First-principles data

| formula | space group | case | theory | remark | result |
|---|---|---|---|---|---|
| indium gallium oxide (amorphous, 2 In per 1 Ga) | - | O atom (neighbours Ga at 1.88 Å (which has 4 O), In at 2.27 Å (5 O), In at 2.28 Å (6 O), In at 2.30 Å (6 O)), defect-free, melt-quenched sample 5, broadened by 1 eV, energy scale aligned to the experimental peak of ZnO | r2SCAN with half a core hole | such values missed their lab check; a learned potential made the glass | oxygen K-edge XAS onset (0.25 Mb cross-section threshold) 532.03 eV; O K-edge XAS centroid (528–548 eV) 538.42 eV; O K-edge NEXAFS peak position (1st of 2) 534.1 eV; energy position of oxygen K-edge XANES peak 2 of 2 538.1 eV |
| hexagonal La2O3 | P-3m1, No. 164 | O monovacancy neighboring a Hf-on-La substitution, charge 0, spin 1/2, on the O site with 4 La at a mean 2.39 Å, about Cs symmetry, nucleus: Hf with 4 O at 2.04 to 2.19 Å, part of the defect, 3.49 Å from the atom with the most spin | HSE06 | hardly checked against measurements for such a metal; this charge is never the stable one; the isotropic part lacks core polarization | smallest-magnitude principal value of the ¹⁷⁷Hf hyperfine tensor -106 MHz; intermediate-magnitude principal value of the ¹⁷⁷Hf hyperfine tensor -112 MHz; largest-magnitude principal value of the ¹⁷⁷Hf hyperfine tensor -115 MHz |
| Cu | Fm-3m, No. 225 | vacancy-mediated Rh diffusion, occupying the Cu lattice site, associated with a missing Cu atom | r2SCAN | this method missed its lab check on differences between solutes | intrinsic diffusion activation energy (equilibrium vacancies) 2.41 eV; diffusion activation energy at constant vacancy concentration 1.25 eV |
| hydroxylated monoclinic ZrO2(001), with 7.5 bridging OH per nm² | - | Cl atom (in AlCl2; bonded to Al) of the adsorbed product of the step O-H* + AlCl3 → O-AlCl2* + HCl, coverage 0.93 per nm² | HSE06 ΔSCF on r2SCAN+rVV10 geometries | its lab check passed, but had no case like this; the product may have lower forms | EB(Cl 2p3/2) (adsorbate-free surface E_vac = 0, calibrated to one experimental line) 203.42 eV |